{"compound": "RuNi3Al4", "space_group": "No. 123", "method": "DFT-HSE06", "bulk elastic modulus [GPa]": 186}
{"compound": "Po3Bi2", "space_group": "No. 166", "method": "DFT (LDA)", "V/N [Å³/atom]": 35.2}
{"compound": "KCdCl2Br", "space_group": "No. 123", "method": "PET-OMAD-S+D3(BJ) (machine-learned potential)", "V/N [Å³/atom]": 28.0}
{"compound": "Ta5Cr2", "space_group": "No. 166", "system": "biaxially strained by +1.5% in the (0001) plane", "method": "TPSS", "average DOS within approximately ±0.2 eV of the Fermi level [states/eV per atom]": 1.054}
{"compound": "SrPtPb", "space_group": "No. 198", "system": "biaxially strained by -1.5% in the (001) plane", "method": "DFT-PBEsol", "average DOS within approximately ±0.4 eV of the Fermi level [states/eV per atom]": 0.528, "strain energy [meV per atom]": 2.935, "mean in-plane normal stress in the tension-positive convention [GPa]": -1.035}
{"compound": "ordered Al0.5In0.5N", "space_group": "No. 156", "method": "DFT (LDA)", "isotropic aggregate V_S [km/s]": 3.778, "θ_D from the mean sound velocity [K]": 538.7}
{"compound": "Ge2Te5", "space_group": "No. 12", "method": "r²SCAN0", "theoretical electronic band gap [eV]": 1.31}
{"compound": "ScPt5Sn2", "space_group": "I4/mmm", "method": "PET-OMAD-S (machine-learned potential)", "second-order elastic constant C44 [GPa]": 35.72, "ν_H": 0.403, "speed of sound (longitudinal, polycrystalline) [km/s]": 3.650, "isotropic aggregate V_S [km/s]": 1.469, "θ_D from the mean sound velocity [K]": 193.5}
{"compound": "Fe2PtNi5", "space_group": "Cmmm", "system": "+1.5% biaxial strain in the (001) plane", "method": "DFT-PBEsol", "lattice parameter along the a axis [Å]": 7.247, "b lattice parameter [Å]": 7.249, "unit-cell parameter c [Å]": 3.480, "ρ [g/cm^3]": 10.90, "mean distance to the closest neighbouring atom [Å]": 2.481, "minimum first-shell coordination distance d_min of Ni [Å]": 2.451}
{"compound": "Pb2ZnWO6", "space_group": "No. 87", "method": "DFT-r2SCAN", "effective mass of electrons [m_0]": 1.48}
{"compound": "ordered Ba3Mo0.5W0.5O6", "space_group": "No. 148", "system": "biaxially strained by +1% in the (10-10) plane", "method": "DFT-r2SCAN", "V/N [Å³/atom]": 18.6}
{"compound": "NbW3Se5Te3", "space_group": "No. 156", "system": "-3% strain applied along the [0001] axis", "method": "optB88-vdW", "average DOS within approximately ±0.4 eV of the Fermi level [states/eV per atom]": 0.252}
{"compound": "In5Ga2PSb6", "space_group": "R3m", "system": "-1% biaxial strain in the (0001) plane", "method": "DFT-PBEsol", "theoretical electronic band gap [eV]": 0.00}
{"compound": "Mn2CoMg", "space_group": "No. 216", "method": "SOGGA", "remark": "not the ground state; without LO-TO splitting", "highest Γ-point phonon frequency [cm⁻¹]": 354}
{"compound": "Li4NI", "space_group": "No. 129", "method": "DFT (LDA)", "min. optical phonon freq. at Γ (imag. as negative) [cm⁻¹]": -246.5}
{"compound": "V3Mo5", "space_group": "No. 229", "method": "DFT-PBEsol", "theoretical electronic band gap [eV]": 0.00}